{"formula": "monoclinic ZrO2", "sg": "P21/c", "case": "(110)-oriented surface, 3.6 Å film", "xc": "MACE-MPA-0 (machine-learned potential)", "surface formation energy [J/m²]": 0.9, "experiment": "ZrO2 (monoclinic, P21/c): mean surface energy 2.9 J/m² (surface enthalpy, hydrated surface, averaged over facets, calorimetry on nanoparticles)"}
{"formula": "Sn6V6La", "sg": "P6/mmm", "case": "(10-11)-oriented surface, 8.4 Å film", "xc": "r2SCAN", "surface formation energy [J/m²]": 1.4}
{"formula": "Sc2MnGe2", "sg": "P4/mbm", "case": "(100) surface, 9.8 Å film", "xc": "PET-OMat-S (machine-learned potential)", "remark": "not the ground state", "surface formation energy [J/m²]": 1.6}
{"formula": "InCuSc", "sg": "P63/mmc", "case": "(11-20)-oriented surface, 4.5 Å film", "xc": "r2SCAN+SOC", "remark": "doubtful: it includes the strain energy of another functional's geometry", "surface formation energy [J/m²]": 1.3}
{"formula": "Pd4AuCu", "sg": "P4/mmm", "case": "(101) surface, 10.7 Å film", "xc": "WC", "remark": "doubtful: it includes the strain energy of another functional's geometry", "surface formation energy [J/m²]": 1.9}
{"formula": "Ba2ZnSn", "sg": "P21/m", "case": "(010) surface, 9.6 Å film", "xc": "PBEsol", "surface formation energy [J/m²]": 0.6}
{"formula": "Sc5HfZn6", "sg": "Cmmm", "case": "(010) surface, 14.0 Å film", "xc": "HSE06", "remark": "doubtful: it includes the strain energy of another functional's geometry", "surface formation energy [J/m²]": 1.5}
{"formula": "Zn5Au2Ir", "sg": "I4/mmm", "case": "(100)-oriented surface, 8.0 Å film", "xc": "r2SCAN", "remark": "doubtful: the cells may differ in a second way, such as a distortion that only some of them made, so their differences needn't come from the stated change", "surface formation energy [J/m²]": 1.1}
{"formula": "AlW4Ta5", "sg": "P4/mmm", "case": "(110)-oriented surface, 4.6 Å film", "xc": "HSE12s", "remark": "doubtful: it includes the strain energy of another functional's geometry", "surface formation energy [J/m²]": 3.0}
{"formula": "In2Ba3Ge2", "sg": "Immm", "case": "(100)-oriented surface, 11.2 Å film", "xc": "MS-B86bl", "remark": "doubtful: it includes the strain energy of another functional's geometry", "surface formation energy [J/m²]": 0.6}
{"formula": "Zr2TiAu", "sg": "P4/mmm", "case": "(110) surface, 8.8 Å film", "xc": "PBEsol", "surface formation energy [J/m²]": 1.7}
{"formula": "MnPdCaGe2", "sg": "I-4m2", "case": "(100)-oriented surface, 8.3 Å film", "xc": "HSE06", "remark": "doubtful: it includes the strain energy of another functional's geometry", "surface formation energy [J/m²]": 1.2}
{"formula": "Cu2Ti", "sg": "P6/mmm", "case": "(10-10)-oriented surface, 14.5 Å film", "xc": "r2SCAN", "surface formation energy [J/m²]": 2.3}
{"formula": "Co3Mn3Si2", "sg": "R3m", "case": "(11-20)-oriented surface, 7.9 Å film", "xc": "PBEsol", "remark": "doubtful: the cells may be in different spin or electronic states, so their differences needn't come from the stated change", "surface formation energy [J/m²]": 2.5}
{"formula": "Ru3Sc3Ge2Si", "sg": "P-62m", "case": "(10-10)-oriented surface, 6.0 Å film", "xc": "PBEsol", "surface formation energy [J/m²]": 2.2}
{"formula": "TiMoAl2", "sg": "Imm2", "case": "(010) surface, 12.6 Å film", "xc": "LDA", "remark": "doubtful: it includes the strain energy of another functional's geometry", "surface formation energy [J/m²]": 2.1}
{"formula": "CuZrF6", "sg": "C2/m", "case": "(100) surface, 8.6 Å film", "xc": "r2SCAN+rVV10", "remark": "doubtful: it includes the strain energy of another functional's geometry", "surface formation energy [J/m²]": 0.8}
{"formula": "Pt6Co7", "sg": "R-3m", "case": "(10-11)-oriented surface, 12.1 Å film", "xc": "MEAM (force field)", "surface formation energy [J/m²]": 0.4}
{"formula": "Sn2InAu4", "sg": "Pbam", "case": "(010)-oriented surface, 5.2 Å film", "xc": "PBEsol", "surface formation energy [J/m²]": 0.7}
{"formula": "InAuLa", "sg": "Pnma", "case": "(110)-oriented surface, 8.1 Å film", "xc": "PBEsol", "surface formation energy [J/m²]": 1.1}
{"formula": "ZnCa3", "sg": "Pnma", "case": "(100)-oriented surface, 3.9 Å film", "xc": "PBEsol", "surface formation energy [J/m²]": 0.6}
{"formula": "AuPd2V", "sg": "R3m", "case": "(11-20)-oriented surface, 4.1 Å film", "xc": "r2SCAN", "surface formation energy [J/m²]": 1.7}
{"formula": "Ca4GeS5", "sg": "I4", "case": "(100)-oriented surface, 4.4 Å film", "xc": "PET-OMat-S (machine-learned potential)", "surface formation energy [J/m²]": 0.5}
{"formula": "ZnIr5W4", "sg": "P4/mmm", "case": "(110)-oriented surface, 7.8 Å film", "xc": "r2SCAN+SOC", "remark": "doubtful: it includes the strain energy of another functional's geometry", "surface formation energy [J/m²]": 3.4}
{"formula": "Cu2NiSc3", "sg": "Cmmm", "case": "(010)-oriented surface, 20.2 Å film", "xc": "r2SCAN+rVV10", "surface formation energy [J/m²]": 1.6}
{"formula": "Zn2Au5", "sg": "C2/c", "case": "(001)-oriented surface, 11.0 Å film", "xc": "HSE06", "remark": "doubtful: it includes the strain energy of another functional's geometry", "surface formation energy [J/m²]": 0.9}
{"formula": "CuNi2Ru", "sg": "P4/mmm", "case": "(110)-oriented surface, 5.4 Å film", "xc": "r2SCAN", "surface formation energy [J/m²]": 2.5}
{"formula": "CuAuPt4", "sg": "P4/mmm", "case": "(110)-oriented surface, 7.8 Å film", "xc": "r2SCAN", "surface formation energy [J/m²]": 1.8}
{"formula": "GaKSe2", "sg": "C2/c", "case": "(001)-oriented surface, 10.7 Å film", "xc": "HISS", "remark": "doubtful: it includes the strain energy of another functional's geometry", "surface formation energy [J/m²]": 0.3}
{"formula": "IrFe7", "sg": "I4/mmm", "case": "(100)-oriented surface, 4.0 Å film", "xc": "PBEsol", "surface formation energy [J/m²]": 2.7}
{"formula": "AlFe2Ti3", "sg": "P4/mmm", "case": "(101)-oriented surface, 5.6 Å film", "xc": "EAM (force field)", "surface formation energy [J/m²]": 1.6}
{"formula": "USiS", "sg": "P4/nmm", "case": "(100)-oriented surface, 7.4 Å film", "xc": "SevenNet-0 (machine-learned potential)", "surface formation energy [J/m²]": 1.1}